| crystal | space group | system | functional | result |
|---|---|---|---|---|
| Ba2BiInO6 | Fm-3m, no. 225 | (110) surface, terminated by half a plane of O, with Ba2BiInO2 beneath | r2SCAN meta-GGA | outward displacement of the outermost O atoms relative to the slab centre -0.36 Å |
| RhAu2Zn3 | P4/mmm, no. 123 | (101) surface, Zn-terminated, with Au beneath | r2SCAN meta-GGA | outward displacement of the outermost Zn atoms relative to the slab centre -0.56 Å |
| YIrSn | Pnma | (100) surface, ending in Y over Sn | r2SCAN meta-GGA | outward displacement of the outermost Y atoms relative to the slab centre -0.31 Å |
| alpha-tungsten monoboride | - | (103) surface, W-terminated, with W and B beneath | r2SCAN meta-GGA | outward displacement of the outermost W atoms relative to the slab centre -0.22 Å |
| SrNi2As2 | I4/mmm, no. 139 | (001) surface, terminated by half a plane of Sr, with As beneath | r2SCAN meta-GGA | outward displacement of the outermost Sr atoms relative to the slab centre -0.42 Å |
| K4GeO4 (potassium orthogermanate) | P-1, no. 2 | (101) surface, K-terminated, with K and 2 O beneath | r2SCAN meta-GGA | outward displacement of the outermost K atoms relative to the slab centre -0.41 Å |
| AgMgF3 | R-3c | (10-14) surface, ending in F over AgMgF | r2SCAN meta-GGA | outward displacement of the outermost F atoms relative to the slab centre -0.27 Å |
| Ga2SbP | I-42d, no. 122 | (001) surface, terminated by half a plane of Ga, with SbP beneath | r2SCAN meta-GGA | outward displacement of the outermost Ga atoms relative to the slab centre -1.15 Å |
| Mg2HgZn2Se5 | I-4m2 | (1110) surface, ending in Mg2HgZn2Se5 over Mg2HgZn2Se5 | r2SCAN+rVV10 | outward displacement of the outermost Se atoms relative to the slab centre 0.16 Å; outward displacement of the outermost Zn atoms relative to the slab centre -0.54 Å; outward displacement of the outermost Mg atoms relative to the slab centre -0.40 Å; outward displacement of the outermost Hg atoms relative to the slab centre -0.46 Å |
| RbMnF4·H2O | C2/c, no. 15 | (10-1) surface, H-terminated, with HO beneath | r2SCAN+U | outward displacement of the outermost H atoms relative to the slab centre -0.05 Å |
| LaPt2Zn3 | P6/mmm, no. 191 | (10-11) surface, terminated by half a plane of Zn, with Pt beneath | r2SCAN meta-GGA | outward displacement of the outermost Zn atoms relative to the slab centre -0.13 Å |
| CaAu | Cmcm, no. 63 | (110) surface, Au-terminated, with Ca beneath | r2SCAN meta-GGA | outward displacement of the outermost Au atoms relative to the slab centre -0.25 Å |